orthorhombic MgInGa4 (Immm)
functional: r2SCAN
field gradient Vzz (Mg): -0.96 ×10²¹ V/m²
field gradient's asymmetry (Mg): 0.22
quadrupole coupling size (Mg): 4.60 MHz
highest NQR line (Mg): 1.37 MHz
field gradient Vzz (In): -9.67 ×10²¹ V/m²
field gradient's asymmetry (In): 0.44

monoclinic CsRb2EuF6 (C2/m)
functional: r2SCAN
field gradient Vzz (Cs): -7.67 ×10²¹ V/m²
field gradient's asymmetry (Cs): 0.13
quadrupole coupling size (Cs): 0.636 MHz
highest NQR line (Cs): 0.136 MHz
field gradient Vzz (Rb): 3.57 ×10²¹ V/m²
field gradient's asymmetry (Rb): 0.99

MnAuAl (P4/mmm)
functional: r2SCAN
field gradient Vzz (Al): 0.24 ×10²¹ V/m²
field gradient's asymmetry (Al): 0.00
quadrupole coupling size (Al): 0.868 MHz
highest NQR line (Al): 0.260 MHz

tetragonal SrSnTa2O7 (I-4m2)
functional: r2SCAN
field gradient Vzz (Sr): -0.018 ×10²¹ V/m²
field gradient's asymmetry (Sr): 0.00
quadrupole coupling size (Sr): 0.136 MHz
highest NQR line (Sr): 0.023 MHz
field gradient Vzz (Sn): 2.87 ×10²¹ V/m²
field gradient's asymmetry (Sn): 0.00

tetragonal AgNi2VSe4 (P-42m)
functional: r2SCAN
field gradient Vzz (V): 2.94 ×10²¹ V/m²
field gradient's asymmetry (V): 0.00
quadrupole coupling size (V): 3.70 MHz
highest NQR line (V): 0.793 MHz
field gradient Vzz (Se): -9.34 ×10²¹ V/m²
field gradient's asymmetry (Se): 0.74

Ba2LaPtO6 (Fm-3m)
functional: r2SCAN
field gradient Vzz (Ba): 0.00 ×10²¹ V/m²
field gradient Vzz (La): 0.00 ×10²¹ V/m²
field gradient Vzz (Pt): 0.00 ×10²¹ V/m²
field gradient Vzz (O): 8.68 ×10²¹ V/m²
field gradient's asymmetry (O): 0.00
quadrupole coupling size (O): 5.37 MHz

monoclinic BaCdSn2F8 (P2/m)
functional: r2SCAN+rVV10
field gradient Vzz (Sn): -20.3 ×10²¹ V/m²
field gradient's asymmetry (Sn): 0.06

trigonal PbInPuBr6 (P-31c)
functional: r2SCAN+U
field gradient Vzz (Pb): 3.07 ×10²¹ V/m²
field gradient's asymmetry (Pb): 0.12
field gradient Vzz (In): 0.39 ×10²¹ V/m²
field gradient's asymmetry (In): 0.78
quadrupole coupling size (In): 7.21 MHz
highest NQR line (In): 1.14 MHz

monoclinic KCrGeS3 (P2_1/m)
functional: r2SCAN
field gradient Vzz (K): -2.68 ×10²¹ V/m²
field gradient's asymmetry (K): 0.16
quadrupole coupling size (K): 3.90 MHz
highest NQR line (K): 1.96 MHz
field gradient Vzz (Cr): 0.94 ×10²¹ V/m²
field gradient's asymmetry (Cr): 0.87

rhombohedral Fe2Co4AlSi (R-3m)
functional: r2SCAN
field gradient Vzz (Si): -0.39 ×10²¹ V/m²
field gradient's asymmetry (Si): 0.00

orthorhombic Fr2As2P (Fmmm)
functional: r2SCAN+rVV10
field gradient Vzz (As): -19.1 ×10²¹ V/m²
field gradient's asymmetry (As): 0.67
quadrupole coupling size (As): 143 MHz
highest NQR line (As): 76.9 MHz
field gradient Vzz (P): -6.82 ×10²¹ V/m²
field gradient's asymmetry (P): 0.88

tetragonal La2Pd5Ge (I4mm)
functional: r2SCAN
field gradient Vzz (La): 6.88 ×10²¹ V/m²
field gradient's asymmetry (La): 0.16
quadrupole coupling size (La): 34.3 MHz
highest NQR line (La): 7.32 MHz
field gradient Vzz (Ge): 4.85 ×10²¹ V/m²
field gradient's asymmetry (Ge): 0.00

hexagonal Rb3Mo2Br9 (P6_3/mmc)
functional: r2SCAN+U+rVV10
field gradient Vzz (Mo): -0.132 ×10²¹ V/m²
field gradient's asymmetry (Mo): 0.26
quadrupole coupling size (Mo): 0.070 MHz
highest NQR line (Mo): 0.021 MHz

K2CeMnO4 (P2/m)
functional: r2SCAN+U
field gradient Vzz (Mn): 3.03 ×10²¹ V/m²
field gradient's asymmetry (Mn): 0.42
quadrupole coupling size (Mn): 24.2 MHz
highest NQR line (Mn): 7.02 MHz

monoclinic Cs4LaI7 (C2/m)
functional: r2SCAN+rVV10
field gradient Vzz (La): 10.4 ×10²¹ V/m²
field gradient's asymmetry (La): 0.41
quadrupole coupling size (La): 52.0 MHz
highest NQR line (La): 11.0 MHz

cubic Ba2SrMoO6 (Fm-3m)
functional: r2SCAN
field gradient Vzz (Ba): 0.00 ×10²¹ V/m²
field gradient Vzz (Sr): 0.00 ×10²¹ V/m²
field gradient Vzz (Mo): 0.00 ×10²¹ V/m²
field gradient Vzz (O): -1.29 ×10²¹ V/m²
field gradient's asymmetry (O): 0.00
quadrupole coupling size (O): 0.798 MHz

monoclinic Sc2AlGe (P2_1/m)
functional: r2SCAN
field gradient Vzz (Al): -1.91 ×10²¹ V/m²
field gradient's asymmetry (Al): 0.93
quadrupole coupling size (Al): 6.77 MHz
highest NQR line (Al): 1.81 MHz
field gradient Vzz (Ge): 1.91 ×10²¹ V/m²
field gradient's asymmetry (Ge): 0.14

triclinic KSmHP3O10 (P-1)
functional: r2SCAN
field gradient Vzz (K): -2.16 ×10²¹ V/m²
field gradient's asymmetry (K): 0.80
quadrupole coupling size (K): 3.14 MHz
highest NQR line (K): 1.73 MHz
field gradient Vzz (H): 2.33 ×10²¹ V/m²
field gradient's asymmetry (H): 0.14

cubic Rb2SrNiF6 (Fm-3m)
functional: r2SCAN+U
field gradient Vzz (Rb): 0.00 ×10²¹ V/m²
field gradient Vzz (Sr): 0.00 ×10²¹ V/m²
field gradient Vzz (Ni): 0.00 ×10²¹ V/m²
field gradient Vzz (F): 4.79 ×10²¹ V/m²
field gradient's asymmetry (F): 0.00

monoclinic C12H8N4NiO2 (P2_1/c)
functional: r2SCAN+rVV10
field gradient Vzz (Ni): 3.26 ×10²¹ V/m²
field gradient's asymmetry (Ni): 0.74
quadrupole coupling size (Ni): 12.8 MHz
highest NQR line (Ni): 6.94 MHz
field gradient Vzz (O): 11.3 ×10²¹ V/m²
field gradient's asymmetry (O): 0.80

triclinic C3H10N10O (P-1)
functional: r2SCAN+rVV10
field gradient Vzz (O): -18.7 ×10²¹ V/m²
field gradient's asymmetry (O): 0.90
quadrupole coupling size (O): 11.6 MHz
highest NQR line (O): 3.12 MHz

trigonal Ti2S3 (P-31c)
functional: r2SCAN
field gradient Vzz (S): 1.38 ×10²¹ V/m²
field gradient's asymmetry (S): 0.72
quadrupole coupling size (S): 2.31 MHz
highest NQR line (S): 1.25 MHz

tetragonal La2Ru3IrGe4 (P-4m2)
functional: r2SCAN
field gradient Vzz (La): -15.5 ×10²¹ V/m²
field gradient's asymmetry (La): 0.08
quadrupole coupling size (La): 77.3 MHz
highest NQR line (La): 16.5 MHz

orthorhombic CaCuAl (Pnma)
functional: r2SCAN
field gradient Vzz (Ca): 1.83 ×10²¹ V/m²
field gradient's asymmetry (Ca): 0.14
quadrupole coupling size (Ca): 1.80 MHz
highest NQR line (Ca): 0.386 MHz
field gradient Vzz (Cu): 4.79 ×10²¹ V/m²
field gradient's asymmetry (Cu): 0.09

triclinic C15H20O4S (P-1)
functional: r2SCAN+rVV10
field gradient Vzz (S): -2.73 ×10²¹ V/m²
field gradient's asymmetry (S): 0.78
quadrupole coupling size (S): 4.59 MHz
highest NQR line (S): 2.51 MHz

TiCuSi (Pnma)
functional: r2SCAN
field gradient Vzz (Ti): -1.90 ×10²¹ V/m²
field gradient's asymmetry (Ti): 0.50
quadrupole coupling size (Ti): 11.4 MHz
highest NQR line (Ti): 2.38 MHz
field gradient Vzz (Cu): 1.03 ×10²¹ V/m²
field gradient's asymmetry (Cu): 0.96

orthorhombic Hf11Co4Al9 (Cmmm)
functional: r2SCAN
field gradient Vzz (Co): 7.50 ×10²¹ V/m²
field gradient's asymmetry (Co): 0.07
quadrupole coupling size (Co): 76.2 MHz
highest NQR line (Co): 16.3 MHz

hexagonal GdScO3 (P6_3/mmc)
functional: r2SCAN
field gradient Vzz (Gd): 24.8 ×10²¹ V/m²
field gradient's asymmetry (Gd): 0.00
quadrupole coupling size (Gd): 762 MHz
highest NQR line (Gd): 381 MHz
field gradient Vzz (Sc): -6.78 ×10²¹ V/m²
field gradient's asymmetry (Sc): 0.00

tetragonal SrAg9Al2 (I4_1/amd)
functional: r2SCAN
field gradient Vzz (Sr): 0.43 ×10²¹ V/m²
field gradient's asymmetry (Sr): 0.00
quadrupole coupling size (Sr): 3.18 MHz
highest NQR line (Sr): 0.530 MHz
field gradient Vzz (Al): 1.10 ×10²¹ V/m²
field gradient's asymmetry (Al): 0.87

monoclinic C12H8CuN4O2 (P2_1)
functional: r2SCAN+rVV10
field gradient Vzz (Cu): -14.7 ×10²¹ V/m²
field gradient's asymmetry (Cu): 0.13
quadrupole coupling size (Cu): 78.4 MHz
highest NQR line (Cu): 39.3 MHz

tetragonal SrCu2Se2 (I4/mmm)
functional: r2SCAN
field gradient Vzz (Sr): -0.067 ×10²¹ V/m²
field gradient's asymmetry (Sr): 0.00
quadrupole coupling size (Sr): 0.495 MHz
highest NQR line (Sr): 0.083 MHz
field gradient Vzz (Cu): -0.22 ×10²¹ V/m²
field gradient's asymmetry (Cu): 0.00

CaMg4Rh2 (P42/mnm)
functional: r2SCAN
field gradient Vzz (Ca): 1.69 ×10²¹ V/m²
field gradient's asymmetry (Ca): 0.97
quadrupole coupling size (Ca): 1.67 MHz
highest NQR line (Ca): 0.322 MHz
field gradient Vzz (Mg): 1.53 ×10²¹ V/m²
field gradient's asymmetry (Mg): 0.33